First-principles data

When an O vacancy near the SiO2/GaN interface, polar faces of GaN (3.0 Å into the amorphous SiO2 from interface 1, the Ga face, (0001), of GaN against SiO2, total charge 0, reaction: among the atoms of Si-Si + a free H atom, a step that breaks Ga-O and forms Si-H) is calculated with r²SCAN+rVV10 (remark: one path at one site in one model; not checked against measurements), the energy of the final state relative to the neutral site alone and a free H atom is -1.92 eV.
We ran r²SCAN on interstitial H in amorphous In2O3 (in cells of 150 atoms) (150-atom sample no. 2, Fermi level at the conduction band minimum, against ½H2) (remark: a learned potential made the glass; not checked against measurements; the trap may ionise in a larger cell) and found that its formation energy at the most stable site (charge -1, as a hydroxyl beside two trapped electrons) is 1.05 eV.
When an O atom (bonded to C and Al, and to Ga of the surface) of intact adsorbed AlMe2(OiPr) on bare GaN(10-10) (coverage 1.01 per nm²) is calculated with HSE06 ΔSCF on r²SCAN+rVV10 geometries (remark: its lab check passed, but had no case like this; at best metastable, as a reacted form is lower), the core-level O 1s binding energy (from the vacuum level of the adsorbate-free surface, calibrated to one measured line) is 536.67 eV.
We ran HISS on the complex formed by C replacing O and Sn replacing Hf (C_O–Sn_Hf) in monoclinic hafnia (O site with 3 Hf ligands, mean bond length 2.08 Å, net spin moment 2 μB when the charge is 0 and 1 μB when it is -1, metastable geometry at charge -1) (remark: one charge is never the lowest (negative U); the spin is unsure; such values missed their lab check) and found that its vertical emission energy if radiative (electron capture at charge 0) is 1.59 eV and its vertical photoionization energy (electron release from charge -1) is 3.84 eV.
When Co(CO)3(NO)(ads) on (Al,Co)-terminated CoAl(110) with H preadsorbed at 4.4 nm⁻² (in-plane cell area 0.91 nm²) is calculated with rev-vdW-DF2, the net Bader charge on the adsorbate is -2.08 e, the work function change on adsorption is 0.56 eV and the highest harmonic wavenumber of the adsorbate is 2047 cm-1.
When Ca on Al's site next to Mg on Al's site in wurtzite AlN [P63mc] (charge +1, spin 3/2, about Cs symmetry, nucleus: Ca with 5 N at 2.20 to 2.75 Å, part of the defect, 2.2 Å from the atom with the most spin) is calculated with r²SCAN on HSE06 geometries (remark: a state with opposed spins is lower; the ground state is unsure), the quadrupole coupling eQVzz/h of ⁴³Ca is 3.36 MHz and the net spin on the atom (in its Voronoi cell) is 0.132 electrons.
When B on C's site in 3C-SiC [F-43m] (net spin 1 μB at charge 0 and 0 μB at charge -1) is calculated with HISS (remark: such values missed their lab check), the vertical emission energy if radiative (electron capture at charge 0) is 1.32 eV, the vertical photoionization energy (electron release from charge -1) is 2.31 eV, the vertical emission energy if radiative (hole capture at charge -1) is 0.45 eV and the vertical photoionization energy (hole release from charge 0) is 1.44 eV.
When the reaction CH3OH* → CH3* + OH* on Ru(0001) precovered with 1.3 cod per nm² (1.59 nm² cell, cod: 1,5-cyclooctadiene) is calculated with optB88-vdW//rev-vdW-DF2 (remark: the same calculation in rev-vdW-DF2 missed its lab check on clean surfaces' barriers; the clean surface's cell may differ in width), the energy of the transition state less that on the clean surface, both relative to the gas is 0.04 eV.
When Cl bound to the Al vacancy in Ta2AlC [P6_3/mmc] is calculated with PBEsol on rescaled r²SCAN geometries (remark: not checked against measurements), the log10 of the vacancies per host atom needed to trap half of the Cl (100 °C) is -36.5, the log10 of the vacancies per host atom needed to trap half of the Cl (400 °C) is -20.6 and the log10 of the vacancies per host atom needed to trap half of the Cl (800 °C) is -13.2.
When dissociation of adsorbed SiHOCH(CH3)2 into adsorbed CH3CH(CH3)O and SiH on Si/Ti-terminated C54-TiSi2(131) (axis setting a < b < c) is calculated with rev-vdW-DF2 (remark: not checked against measurements), the reaction energy (each species adsorbed separately) is -0.41 eV.
When the removal of one surface atom as H2O(g) on restructured bare (001) surface of monoclinic ZrO2 following uptake of 2.8 HCl per nm² (surface area of 1.07 nm² per cell) is calculated with HSE06//r²SCAN+rVV10 (remark: not checked against measurements; a rebuilt layer, which a real surface needn't reach; an upper bound), the removal energy (at the easiest site found, with any ligands taken from the surface) is 1.67 eV.
When the reaction La* + 3 Cl* + C2H6(g) → La vacancy + LaCl2(C2H5)(g) + HCl(g) at a top La atom (originally bonded to 8 Cl) on (10-10) LaCl3 surface (surface area of 1.96 nm² per cell) is calculated with rev-vdW-DF2//r²SCAN+rVV10 (remark: r2SCAN+rVV10 missed its lab check on which materials etch), the overall reaction energy per atom removed is 7.03 eV.